Computed values

Task: estimate the rev-vdW-DF2 result for the band of the bend of CH bonded to two C and Ru (mixed with the C-C stretch of CH bonded to two C and Ru; the highest in wavenumber of 6 such; 2 modes per cell) at the reacting site after the step Si-H* + RuCp2 → Si-Ru(C5H5)* + CpH on Si(100)-(2×1), with one H on each dimer atom (1.2 nm² cell) (remark: not checked against measurements; the product may have lower forms).
Answer: IR intensity per cell with the field normal to the surface 0.1 km/mol

Task: estimate the DFT (PBEsol) result for the band of the O-H stretch of OH bonded to Hf and Si (one mode per cell) at the reacting site after the step O-H* + Hf(NEt2)4 → O-Hf(NEt2)3* + HNEt2 on α-cristobalite SiO2(101) with 4.9 single silanols per nm² (1.6 nm² cell) (remark: not checked against measurements; the product may have lower forms; rough, from few k-points).
Answer: integrated IR absorption intensity per cell, summed over both in-plane polarisations 130 km/mol

Task: estimate the r2SCAN+rVV10 result for the band of the up-and-down vibration of H bonded to three Rh (one mode per cell) at the reacting site after the step N2H4 → NHNH2* + H* (N2H4 dissociates at a bond to H) on clean Rh(111) surface (1.0 nm² per periodic cell) (remark: not checked against measurements; the product may have lower forms).
Answer: IR intensity per cell with the field normal to the surface 0.3 km/mol

Q: What does r2SCAN+rVV10 give for the band of the scissor of SiH2 bonded to three Ir (one mode per cell) at the reacting site before the step SiH3* → SiH2* + H* (earlier: SiH4 dissociates at its bond to H) on clean Ir(111) surface (1.0 nm² per periodic cell) (remark: not checked against measurements; one H had left the Si atom beforehand, which the equation doesn't show)?
A: The IR intensity per cell with the field normal to the surface is 49 km/mol.

Q: What does r2SCAN+rVV10 give for the band of the C-C stretch of CH bonded to two C, Mo and Pt (mixed with the bend of CH bonded to two C and three Mo; skeletal bend at CH bonded to two C and three Mo; the lower in wavenumber of 2 such; one mode per cell) at the reacting site after the step Pt(MeCp)Me3 → Pt(MeCp)Me2* + Me* on clean Mo(110) surface (1.1 nm² per periodic cell) (remark: not checked against measurements; other bonds also changed, which the equation doesn't show; the product may have lower forms)?
A: The IR intensity per cell with the field normal to the surface is 1.1 km/mol.

Q: What does r2SCAN+rVV10 give for the band of the antisymmetric Si-N stretch of N bonded to Hf and two Si (one mode per cell) at the reacting site before the step N-HfCl(NH2)2* + NH3 → N-Hf(NH2)3* + HCl (earlier: HfCl4 binds at N-H and loses Cl as HCl, then NH3 replaces the grafted group's Cl with NH2, releasing HCl (twice)) on β-Si3N4(0001) with 6.0 NH2 and 6.0 NH per nm² (1.5 nm² cell) (remark: not checked against measurements)?
A: The IR intensity per cell with the field normal to the surface is 63 km/mol.

Q: What does DFT (PBEsol) give for the band of the antisymmetric Si-O stretch of O bonded to two Al and Si (mixed with the rock of CH3 bonded to Si; one mode per cell) at the reacting site after the step O-H* + O-SiMe2(NMe2)* → (O)2SiMe2* + HNMe2 (earlier: SiMe2(NMe2)2 binds at O-H and loses NMe2 as HNMe2) on surface-hydroxylated α-Al2O3(0001) with bridge-bonded OH at an areal density of 15.3 nm⁻² (1.4 nm² per periodic cell) (remark: not checked against measurements; the product may have lower forms)?
A: The IR intensity per cell with the field normal to the surface is 42 km/mol.

Q: What does DFT (PBEsol) give for the band of the symmetric Ru-O stretch of O bonded to C and three Ru (mixed with the skeletal bend at Ru bonded to O and 9 Ru; motion of the slab's own bonds; one mode per cell) at the reacting site before the step OMe* + H* → MeOH (earlier: MeOH dissociates at a bond to H) on clean Ru(0001) surface (1.0 nm² per periodic cell) (remark: not checked against measurements)?
A: The IR intensity per cell with the field normal to the surface is 0.2 km/mol.

Task: estimate the r2SCAN+rVV10 result for the band of the skeletal bend at N bonded to two C, Ge and Hf (mixed with the Ge-N stretch of N bonded to two C, Ge and Hf; skeletal bend at Hf bonded to two Ge and three N; the 2nd highest in wavenumber of 3 such; 3 modes per cell) at the reacting site after the step Hf(NEtMe)4 → Hf(NEtMe)3* + NEtMe* on unpassivated Ge(100) reconstructed into asymmetric dimers with p(2×2) periodicity (1.3 nm² per periodic cell) (remark: not checked against measurements; the product may have lower forms).
Answer: IR intensity per cell with the field normal to the surface 9.7 km/mol

Q: What does DFT (PBEsol) give for the band of the umbrella of CH3 bonded to N (mixed with the antisymmetric deformation of CH3 bonded to Si; 2 modes per cell) at the reacting site after the step SiMe3(NMe2) → SiMe3* + NMe2* on bare InAs(110) surface with no adsorbates (1.6 nm² per periodic cell) (remark: not checked against measurements; the product may have lower forms)?
A: The IR intensity per cell with the field normal to the surface is 3.4 km/mol.

Task: estimate the DFT (PBEsol) result for the band of the symmetric N-C stretch of CH3 bonded to N (mixed with the motion of the slab's own bonds; 4 modes per cell) at the reacting site after the step C-H* + Hf(NMe2)4 → C-Hf(NMe2)3* + HNMe2 on diamond(111), with one H on each top C atom (0.9 nm² cell) (remark: not checked against measurements; the product may have lower forms; less sure, as it couples to atoms that were held; rough, from few k-points).
Answer: integrated IR absorption intensity per cell, summed over both in-plane polarisations 410 km/mol

Q: What does r2SCAN+rVV10 give for the band of the antisymmetric deformation of CH3 bonded to Al and Hf (the higher in wavenumber of 2 such; one mode per cell) at the reacting site after the step O-H* + AlMe3 → O-AlMe2* + CH4 on hydroxylated m-HfO2(-111) (2.3 terminal OH and 2.3 μ-OH per nm²) (1.3 nm² per periodic cell) (remark: not checked against measurements; the product may have lower forms)?
A: The IR intensity per cell with the field normal to the surface is 0.0 km/mol.

Task: estimate the rev-vdW-DF2 result for the band of the rock of CH3 bonded to Si (the 3rd highest in wavenumber of 3 such; one mode per cell) at the reacting site after the step Si-H* + SiMe3(NMe2) → Si-SiMe3* + HNMe2 on H:Si0.5Ge0.5(100)-2×1 with both atoms of every dimer singly H-terminated (1.2 nm² per periodic cell) (remark: not checked against measurements; one random arrangement of the alloy; the product may have lower forms).
Answer: IR intensity per cell with the field normal to the surface 0.0 km/mol

Task: estimate the r2SCAN+rVV10 result for the band of the Zr-O stretch of O bonded to Hf and Zr (mixed with the antisymmetric Zr-O stretch of O bonded to Hf and three Zr; one mode per cell) at the reacting site before the step O-HfCl3* + H2O → O-HfCl2(OH)* + HCl (earlier: HfCl4 binds at O-H and loses Cl as HCl) on hydroxylated monoclinic ZrO2(-111) (bridging OH density 4.5 nm⁻²) (1.3 nm² per periodic cell) (remark: not checked against measurements; less sure, as it couples to atoms that were held).
Answer: IR intensity per cell with the field normal to the surface 23 km/mol

Task: estimate the r2SCAN+rVV10 result for the band of the bend of OH bonded to two Zn (mixed with the twist of SiH2 bonded to two O; torsion of OH bonded to Si; the higher in wavenumber of 2 such; one mode per cell) at the reacting site after the step O-SiH2(NEt2)* + H2O → O-SiH2(OH)* + HNEt2 (earlier: SiH2(NEt2)2 binds at O-H and loses NEt2 as HNEt2) on amorphous InGaZnO4 with 6.9 OH/nm² (1.2 nm² per periodic cell) (remark: not checked against measurements; one small patch, and a learned potential made the glass; the product may have lower forms).
Answer: IR intensity per cell with the field normal to the surface 3.0 km/mol

Task: estimate the rev-vdW-DF2 result for the band of the antisymmetric deformation of CH3 bonded to Si and W (mixed with the umbrella of CH3 bonded to Si and W; the lower in wavenumber of 2 such; 2 modes per cell) at the reacting site after the step SiMe3(NMe2) → SiMe3* + NMe2* on clean W(110) surface (1.1 nm² per periodic cell) (remark: not checked against measurements; the product may have lower forms).
Answer: IR intensity per cell with the field normal to the surface 0.2 km/mol